We ran PBE0-D3(BJ) on the gas-phase reaction PtI3 → PtI2 + I and found that its Pt-I bond distance to the departing ligand in the reactant complex is 2.492 Å, its total Wiberg-Mayer bond order to the leaving ligand is 0.75, its relaxed force constant of the cleaved bond, before cleavage is 202 N/m, its Q_Bader(L), L = leaving ligand, reactant geometry is -0.07 e and its non-ZPE-corrected dissociation energy to fragments in their unrelaxed geometries is 240 kJ mol⁻¹.